Computed values

compound; system; method; remark; result
one Cr atom on free-standing pristine monolayer 1T-PtS2; -; RPBE on r²SCAN+rVV10 geometries; "not checked against measurements; assumes that the spin changes freely"; penetration barrier through the sheet from the most stable site 2.51 eV
a-SiO2 (4.1 OH/nm²); inhibitor layer of (dimethylamino)dimethyl(octyl)silane (bound by SiMe2(nOct)(NMe2) + H* → SiC10H23* + C2H7N), 1.45 nm² cell; HSE06-D3(BJ)//r²SCAN+rVV10; "r2SCAN+rVV10 missed its lab check on layers' densities and losses; one patch of a glass that a learned potential made; the slab has a lower form"; "ΔE_rxn per added molecule, 0 → 0.7 nm⁻² -1.64 eV; ΔE_rxn per added molecule, 0.7 → 1.4 nm⁻² -1.42 eV; ΔE_rxn per added molecule, 1.4 → 2.1 nm⁻² -1.04 eV; ΔE_rxn per added molecule, 2.1 → 2.8 nm⁻² -1.21 eV; ΔE_rxn per added molecule, 2.8 → 3.4 nm⁻² -0.47 eV"